Calculated properties

Crystal  Symmetry  Case  Method  Remark  Magnetic moment per atom [μB per atom]
Ni2Co  #164  (0001) facet, 6.0 Å slab  LDA  -  1.0
CoFe2  #69  -  PBEsol  -  2.2
Sn2VS6  #12  -  PBE  -  0.1
CoNi2Cu  P4mm  (110) surface, 7.1 Å film  LDA  -  0.7
Cr3Te  #225  -  WC  doubtful  0.0
CrLi2F6  #136  (100) facet, 6.9 Å slab  PBEsol  -  0.2
Ni2Pt  #10  (001) facet, 6.3 Å slab  vdW-DF-cx  -  0.6
Ti2NiMn3O8  #166  -  PBEsol  not the ground state  1.2